DFT results

When monoclinic aluminum orthoniobate (AlNbO4) (C2/c) is calculated with SevenNet-0 (machine-learned potential), the isotropic shear modulus μ (Hill approximation) is 93.00 GPa, the E_VRH is 243.9 GPa, the highest phonon frequency at q = 0 for the cell used in the calculation is 722.9 cm^-1, the VRH Poisson's ratio is 0.311, the longitudinal wave velocity of the polycrystalline aggregate is 8.077 km/s and the aggregate shear-wave velocity V_S is 4.228 km/s.

When orthorhombic CaMgAuIn(010) surface (Cmc2_1) (10.4 Å thick film) is calculated with DFT-r2SCAN, the ⟨d_NN⟩ is 2.830 Å, the height difference between the highest and lowest nuclei in the film is 8.975 Å and the shortest interatomic distance is 2.700 Å.

We ran HSE06+D3 on a 2D sheet of monoclinic ordered MoSe0.5S1.5 (Pm) (1L) and found that its calculated minimum direct energy gap is 2.225 eV.

When a neutral zinc vacancy defect (12-fold site) in hexagonal LaPt4Zn6 (P-6m2) (supercell of 33 atoms) is calculated with DFT-HSE06, the DOS near E_F (about ±0.4 eV) is 0.311 states/eV per atom.

We ran optB88-vdW on NbCrN (P4/nmm) and found that its DOS near E_F (about ±0.2 eV) is 0.390 states/eV per atom.

When trigonal Nb3Mo9S6As2Se16 (P321) (mid pair) is calculated with r²SCAN+D3(BJ), the DOS near E_F (about ±0.4 eV) is 0.381 states/eV per atom and the pair binding energy (negative = bound) is 0.085 eV.

When a thin (001)-oriented layer of LaSn (ca. 13 Å thick, outermost lanthanum exchanged for strontium) is calculated with HSEsol, the calculated bandgap energy is 0.00 eV.

When trigonal CsFeGaF6(11-20) surface (P312) (8.1 Å thick film) is calculated with DFT-PBEsol, the ionisation energy is 3.97 eV.

We ran rev-vdW-DF2 on rhombohedral LaPd2Ga (R-3m) and found that its DOS near E_F (about ±0.2 eV) is 0.518 states/eV per atom and its Fermi velocity averaged over the Fermi surface is 5.458 10⁵ m/s.

We ran HISS+SOC on the (100) surface of ZrIrSi (Pnma) (6.5 Å film) and found that its calculated bandgap energy is 0.00 eV. As measured, bulk ZrIrSi (C37 (Co2Si type), Pnma) has a band gap of 0 eV (a metal, no gap).

We ran DFT-r2SCAN on a phosphorus atom occupying a tellurium lattice site in rhombohedral BaLaTe2 (R-3m) (1 of 14 replaced) and found that its substitution energy E_sub is 0.36 eV.

When tetragonal VRu3Si2 (P4/mmm) is calculated with DFT-HSE06 (remark: doubtful: it includes the strain energy of another functional's geometry), the heat of formation is -0.76 eV per atom.

We ran DFT-PBEsol on a tin atom occupying a germanium lattice site in tetragonal BaMg2AgGe (I4mm) (1 of 5 replaced) and found that its DOS near E_F (about ±0.4 eV) is 0.461 states/eV per atom.

We ran r²SCAN+D3(BJ)-ATM on a zinc atom occupying a magnesium lattice site in rhombohedral Li2CaMgCl6 (R3) (1 of 4 replaced) and found that its substitution energy E_sub is 2.61 eV.

We ran r²SCAN+SOC on tetragonal V7Sn(100) surface (I4/mmm) (10.6 Å thick film) and found that its DOS near E_F (about ±0.2 eV) is 1.291 states/eV per atom.

We ran HISS on rhombohedral Nb3V3CoRh (R3) and found that its bulk modulus K is 226 GPa.